According to PBE+U, Fe2 Ir2 O7 (space group Fd-3m, No. 227) has a magnetic moment per atom of 0.7 μB per atom.